First-principles data

[r2SCAN+rVV10] lambda-MnO2, (001) facet, 8.0 Å film (remark: not the ground state): E_vac − E_CBM = 5.4 eV; vs expt.: MnO2 (β, P42/mnm): electron affinity = 5.29 eV (pyrolytic, n-type, high vacuum after heat treatment)
[r2SCAN+rVV10] CoI2O6 (P2_1): largest on-site spin moment = 2.651 μ_B
[DFT-HSE06] Sr3Pd3Si (strontium palladium silicide) (P-1), neutral Pd vacancy defect (next to 3 Si), 28-atom cell, from the pure elements (remark: doubtful: it includes the strain energy of another functional's geometry): E_f = 2.4 eV
[DFT-r2SCAN] intermetallic NbMo4 (Fmmm), (010) facet, 6.7 Å film: vacuum work function = 4.7 eV